Computed values

formula & space group & method & remark & result \\
\hline
FeNa$_{2}$F$_{5}$ & C2/c & r2SCAN+U & without scattering by spins & lattice thermal conductivity along the a axis at 300 K from the Boltzmann transport equation with r2SCAN+U 1.35 W m⁻¹ K⁻¹; b-axis lattice thermal conductivity κ$_{l}$ at T = 300 K from Boltzmann transport theory at the r²SCAN+U level 1.29 W m⁻¹ K⁻¹; c-axis lattice thermal conductivity at 300 K from the Boltzmann transport equation with r2SCAN+U 1.97 W m⁻¹ K⁻¹; largest principal value of the r2SCAN+U BTE lattice thermal conductivity tensor at 300 K 1.98 W m⁻¹ K⁻¹; directionally averaged isotopically pure lattice thermal conductivity κ$_{lat}$ at 300 K from the Boltzmann transport equation with r²SCAN+U 1.51 W m⁻¹ K⁻¹ \\
RhBr$_{3}$ (rhodium(III) bromide) & Pnma & r2SCAN+U+rVV10 & - & lattice thermal conductivity along the a axis at 300 K from the Boltzmann transport equation with r2SCAN+U 14.43 W m⁻¹ K⁻¹; b-axis lattice thermal conductivity κ$_{l}$ at T = 300 K from Boltzmann transport theory at the r²SCAN+U level 0.56 W m⁻¹ K⁻¹; c-axis lattice thermal conductivity at 300 K from the Boltzmann transport equation with r2SCAN+U 0.59 W m⁻¹ K⁻¹; four-phonon contribution to the total scattering rate of heat-carrying phonons at 300 K (BTE, r2SCAN+U) 16.5 %; phonon mean free path at 50% cumulative lattice thermal conductivity at 300 K (BTE, r2SCAN+U) 18.7 nm; directionally averaged isotopically pure lattice thermal conductivity κ$_{lat}$ at 300 K from the Boltzmann transport equation with r²SCAN+U 5.30 W m⁻¹ K⁻¹ \\